First-principles data

La on W's site in free-standing monolayer 2H-WS2 by HSE06 (remark: such sites, shapes and spins missed their lab check) => d_min(La–S) in charge state +1 2.65 Å, Bader charge of La for the defect in charge state +1 1.67 e, d_min(La–S) in charge state 0 2.68 Å, Bader charge of La for the defect in charge state 0 1.63 e, d_min(La–S) in charge state -1 2.70 Å, Bader charge of La for the defect in charge state -1 1.61 e